Computed values

Calculations on Zr replacing Al in Al7InN8 [Cm] (ordered alloy, Wyckoff position 4b, coordinated by 4 N at an average distance of 1.90 Å) with DD-RSH-CAM (remark: this method missed its lab check on levels) yield a 0–0 transition energy for hole capture starting from charge state 0 of 4.78 eV, a lattice reorganization energy λ (h⁺ capture, initial q = 0) of 0.88 eV, an average phonon energy for hole capture in charge state 0 of 73 meV, a lower bound to the Huang-Rhys S factor for hole capture at a centre in charge state 0 of 12.2, a ΔE_b (classical, nonradiative hole capture, q = 0) of 4.28 eV and a luminescence band maximum for radiative capture of a hole by the defect with charge 0 of 3.89 eV. With DD-RSH-CAM, we obtain for W on Zr's site in HfZrO4 [P21] (an ordered alloy) a 0–0 transition energy for hole capture starting from charge state +1 of 3.58 eV, a lattice reorganization energy λ (h⁺ capture, initial q = +1) of 1.04 eV, an average phonon energy for hole capture in charge state +1 of 77 meV, a lower bound to the Huang-Rhys S factor for hole capture at a centre in charge state +1 of 13.6, a ΔE_b (classical, nonradiative hole capture, q = +1) of 1.54 eV and a luminescence band maximum for radiative capture of a hole by the defect with charge +1 of 2.54 eV. Calculations on Ta replacing Si in β-trisilicon tetranitride with r²SCAN with HSE06 band edges (remark: this method missed its lab check on levels) yield a 0–0 transition energy for hole capture starting from charge state 0 of 3.19 eV, a lattice reorganization energy λ (h⁺ capture, initial q = 0) of 0.81 eV, an average phonon energy for hole capture in charge state 0 of 100 meV, a lower bound to the Huang-Rhys S factor for hole capture at a centre in charge state 0 of 8.0, a ΔE_b (classical, nonradiative hole capture, q = 0) of 1.76 eV and an emission linewidth at 300 K for hole capture by the 0 charge state of 0.68 eV. Calculations on interstitial Co in GaAl7N8 [Cm] (an ordered alloy) with DD-RSH-CAM (remark: a lower state may be missing; this method missed its lab check on levels) yield an E_ZPL (electron capture, initial charge +2) of 3.38 eV, a d_FC (electron capture, initial charge state +2) of 0.85 eV, an emission peak energy for radiative electron capture in charge state +2 of 2.53 eV and an emission FWHM at 300 K for electron capture in charge state +2 of 0.64 eV. Calculations on As in an interstitial position in cubic boron monophosphide with DD-RSH-CAM (remark: a lower state may be missing; not converged with the cell's size; this method missed its lab check on levels) yield a 0–0 transition energy for hole capture starting from charge state -1 of 1.22 eV, a lattice reorganization energy λ (h⁺ capture, initial q = -1) of 0.21 eV, an average phonon energy for hole capture in charge state -1 of 52 meV, a lower bound to the Huang-Rhys S factor for hole capture at a centre in charge state -1 of 4.0, a ΔE_b (classical, nonradiative hole capture, q = -1) of 1.20 eV and a luminescence band maximum for radiative capture of a hole by the defect with charge -1 of 1.01 eV. Calculations on Ir replacing Si in 3C-carborundum [F-43m] with HSE06 yield a 0–0 transition energy for hole capture starting from charge state 0 of 1.86 eV, a lattice reorganization energy λ (h⁺ capture, initial q = 0) of 0.29 eV, an average phonon energy for hole capture in charge state 0 of 87 meV, a lower bound to the Huang-Rhys S factor for hole capture at a centre in charge state 0 of 3.3, a ΔE_b (classical, nonradiative hole capture, q = 0) of 2.16 eV and a luminescence band maximum for radiative capture of a hole by the defect with charge 0 of 1.57 eV. Calculations on substitutional Co in diamond (carbon) with HSE06 (remark: this method missed its lab check on levels) yield a 0–0 transition energy for hole capture starting from charge state -1 of 3.27 eV, a lattice reorganization energy λ (h⁺ capture, initial q = -1) of 0.22 eV, an average phonon energy for hole capture in charge state -1 of 100 meV, a lower bound to the Huang-Rhys S factor for hole capture at a centre in charge state -1 of 2.2, a ΔE_b (classical, nonradiative hole capture, q = -1) of 10.76 eV and a luminescence band maximum for radiative capture of a hole by the defect with charge -1 of 3.05 eV. Calculations on Ga replacing Ti in rhombohedral barium titanium oxide with DD-RSH-CAM (remark: a charge may not be stable; this method missed its lab check on levels) yield an E_ZPL (electron capture, initial charge 0) of 3.92 eV, a d_FC (electron capture, initial charge state 0) of 1.20 eV, a mean phonon energy of the q → q − 1 electron-capture transition with q = 0 of 54 meV, a lower limit of the Huang-Rhys parameter for electron capture at q = 0 of 22.4, a classical electron capture barrier for charge state 0 of 1.53 eV and an emission peak energy for radiative electron capture in charge state 0 of 2.71 eV. With r²SCAN with HSE06 band edges, we obtain for Re replacing Ga in IGZO [R3m] (remark: an unsure finite-size correction) an E_ZPL (electron capture, initial charge +3) of 1.87 eV, a d_FC (electron capture, initial charge state +3) of 0.78 eV, a mean phonon energy of the q → q − 1 electron-capture transition with q = +3 of 81 meV, a lower limit of the Huang-Rhys parameter for electron capture at q = +3 of 9.7, a classical electron capture barrier for charge state +3 of 0.38 eV and an emission FWHM at 300 K for electron capture in charge state +3 of 0.62 eV. With DD-RSH-CAM, we obtain for Sr on Mg's site in MgO [Fm-3m] an E_ZPL (electron capture, initial charge +1) of 7.32 eV, a d_FC (electron capture, initial charge state +1) of 1.38 eV, a mean phonon energy of the q → q − 1 electron-capture transition with q = +1 of 68 meV, a lower limit of the Huang-Rhys parameter for electron capture at q = +1 of 20.3, a classical electron capture barrier for charge state +1 of 6.40 eV and an emission peak energy for radiative electron capture in charge state +1 of 5.94 eV. With HSE06, we obtain for Ru on Zr's site in monoclinic ZrO2 [P21/c] a 0–0 transition energy for hole capture starting from charge state -1 of 2.75 eV, a lattice reorganization energy λ (h⁺ capture, initial q = -1) of 0.83 eV, an average phonon energy for hole capture in charge state -1 of 72 meV, a lower bound to the Huang-Rhys S factor for hole capture at a centre in charge state -1 of 11.5, a ΔE_b (classical, nonradiative hole capture, q = -1) of 1.11 eV and a luminescence band maximum for radiative capture of a hole by the defect with charge -1 of 1.92 eV. With DD-RSH-CAM, we obtain for Zn replacing Ga in beta-gallia (4i Wyckoff site, 4 O neighbours, mean distance 1.85 Å) (remark: a lower state may be missing; this method missed its lab check on levels) an E_ZPL (electron capture, initial charge 0) of 3.49 eV, a d_FC (electron capture, initial charge state 0) of 1.47 eV, a mean phonon energy of the q → q − 1 electron-capture transition with q = 0 of 52 meV, a lower limit of the Huang-Rhys parameter for electron capture at q = 0 of 28.1, a classical electron capture barrier for charge state 0 of 0.69 eV and an emission peak energy for radiative electron capture in charge state 0 of 2.02 eV. Calculations on Ge replacing Al in alpha-aluminium oxide with r²SCAN with HSE06 band edges (remark: this method missed its lab check on levels) yield a 0–0 transition energy for hole capture starting from charge state -1 of 5.40 eV, a lattice reorganization energy λ (h⁺ capture, initial q = -1) of 1.48 eV, an average phonon energy for hole capture in charge state -1 of 76 meV, a lower bound to the Huang-Rhys S factor for hole capture at a centre in charge state -1 of 19.5, a ΔE_b (classical, nonradiative hole capture, q = -1) of 2.59 eV and an emission linewidth at 300 K for hole capture by the -1 charge state of 0.83 eV. With HSE06, we obtain for Au in an interstitial position in disilicon dinitride oxide [Cmc21] (remark: a lower state may be missing; the carriers may be the host's own; this method missed its lab check on levels) a 0–0 transition energy for hole capture starting from charge state 0 of 3.70 eV, a lattice reorganization energy λ (h⁺ capture, initial q = 0) of 1.11 eV, an average phonon energy for hole capture in charge state 0 of 69 meV, a lower bound to the Huang-Rhys S factor for hole capture at a centre in charge state 0 of 16.2, a ΔE_b (classical, nonradiative hole capture, q = 0) of 1.51 eV and a luminescence band maximum for radiative capture of a hole by the defect with charge 0 of 2.59 eV. Calculations on Ni on Al's site in ScAl7N8 [Cm] (an ordered alloy, on the 2a site with 4 N neighbours at a mean 1.91 Å) with HSE06 (remark: this method missed its lab check on levels) yield an E_ZPL (electron capture, initial charge 0) of 3.33 eV, a d_FC (electron capture, initial charge state 0) of 0.70 eV, a mean phonon energy of the q → q − 1 electron-capture transition with q = 0 of 84 meV, a lower limit of the Huang-Rhys parameter for electron capture at q = 0 of 8.4, a classical electron capture barrier for charge state 0 of 2.44 eV and an emission peak energy for radiative electron capture in charge state 0 of 2.62 eV. With r²SCAN with HSE06 band edges, we obtain for Cl in an interstitial position in anatase (titania) (remark: a lower state may be missing) a 0–0 transition energy for hole capture starting from charge state -1 of 2.10 eV, a lattice reorganization energy λ (h⁺ capture, initial q = -1) of 1.17 eV, an average phonon energy for hole capture in charge state -1 of 44 meV, a lower bound to the Huang-Rhys S factor for hole capture at a centre in charge state -1 of 26.7, a ΔE_b (classical, nonradiative hole capture, q = -1) of 0.18 eV and an emission linewidth at 300 K for hole capture by the -1 charge state of 0.64 eV. Calculations on La replacing B in hexagonal boron nitride with r²SCAN+rVV10 with HSE06 band edges (remark: the carriers may be the host's own) yield an E_ZPL (electron capture, initial charge +1) of 4.52 eV, a d_FC (electron capture, initial charge state +1) of 0.64 eV, a mean phonon energy of the q → q − 1 electron-capture transition with q = +1 of 104 meV, a classical electron capture barrier for charge state +1 of 5.94 eV and an emission FWHM at 300 K for electron capture in charge state +1 of 0.62 eV. Calculations on Mg replacing Mo in 3R-molybdenum(IV) sulfide [R3m] with DD-RSH-CAM (remark: a lower state may be missing) yield a 0–0 transition energy for hole capture starting from charge state -2 of 0.74 eV, a lattice reorganization energy λ (h⁺ capture, initial q = -2) of 0.01 eV, a luminescence band maximum for radiative capture of a hole by the defect with charge -2 of 0.72 eV and an emission linewidth at 300 K for hole capture by the -2 charge state of 0.07 eV. Calculations on Pt on Ga's site in wurtzite GaN [P63mc] with HSE06 yield an E_ZPL (electron capture, initial charge +1) of 2.24 eV, a d_FC (electron capture, initial charge state +1) of 0.56 eV, a mean phonon energy of the q → q − 1 electron-capture transition with q = +1 of 75 meV, a lower limit of the Huang-Rhys parameter for electron capture at q = +1 of 7.5, a classical electron capture barrier for charge state +1 of 1.25 eV and an emission peak energy for radiative electron capture in charge state +1 of 1.68 eV. With DD-RSH-CAM, we obtain for Fe in an interstitial position in tetragonal hafnium dioxide (remark: a lower state may be missing; this method missed its lab check on levels) an E_ZPL (electron capture, initial charge +3) of 3.71 eV, a d_FC (electron capture, initial charge state +3) of 1.52 eV, a mean phonon energy of the q → q − 1 electron-capture transition with q = +3 of 66 meV, a lower limit of the Huang-Rhys parameter for electron capture at q = +3 of 23.2, a classical electron capture barrier for charge state +3 of 0.79 eV and an emission peak energy for radiative electron capture in charge state +3 of 2.19 eV. With HSE06, we obtain for substitutional Ce in diamond cubic elemental silicon (remark: not converged with the cell's size; a charge may not be stable; not checked against measurements) a 0–0 transition energy for hole capture starting from charge state 0 of 0.61 eV. Calculations on Mo in an interstitial position in dysprosium(III) oxide [Ia-3] with r²SCAN with HSE06 band edges (remark: a lower state may be missing; an unsure finite-size correction) yield a 0–0 transition energy for hole capture starting from charge state +2 of 2.92 eV, a lattice reorganization energy λ (h⁺ capture, initial q = +2) of 0.87 eV, an average phonon energy for hole capture in charge state +2 of 55 meV, a lower bound to the Huang-Rhys S factor for hole capture at a centre in charge state +2 of 15.7, a ΔE_b (classical, nonradiative hole capture, q = +2) of 1.20 eV and an emission linewidth at 300 K for hole capture by the +2 charge state of 0.58 eV. Calculations on Cr replacing Cd in cadmoselite (cadmium(II) selenide) with DD-RSH-CAM (remark: this method missed its lab check on levels) yield an E_ZPL (electron capture, initial charge +1) of 1.88 eV, a d_FC (electron capture, initial charge state +1) of 0.43 eV, a mean phonon energy of the q → q − 1 electron-capture transition with q = +1 of 23 meV, a lower limit of the Huang-Rhys parameter for electron capture at q = +1 of 18.8, a classical electron capture barrier for charge state +1 of 1.23 eV and an emission peak energy for radiative electron capture in charge state +1 of 1.45 eV. With HSE06, we obtain for Ca replacing Ge in zinc-blende GeSi (remark: not converged with the cell's size; a charge may not be stable) a 0–0 transition energy for hole capture starting from charge state -2 of 0.57 eV.